DFT results

At the an optimally tuned hybrid with spin-orbit coupling level, Ruddlesden–Popper Sr3Ti2O7 (space group I4/mmm) (on the r2SCAN structure) shows a calculated least direct gap of 4.18 eV.